Calculations on CuAuSb<sub>2</sub>Se<sub>4</sub> (space group I-4) with PBEsol yield a formation energy from the elements of 0.05 eV per atom. Calculations on Hf<sub>2</sub>CoSn<sub>3</sub> intermetallic (space group Cmmm) with HSE06 yield a formation energy from the elements of 0.07 eV per atom. Calculations on ordered La<sub>2</sub>Se<sub>0.75</sub>S<sub>2.25</sub> (space group Pm) with N12 yield a formation energy from the elements of -2.08 eV per atom. With r²SCAN-L, we obtain for Zr<sub>2</sub>SiSb<sub>3</sub> (space group P-4m2) a formation energy from the elements of -0.57 eV per atom.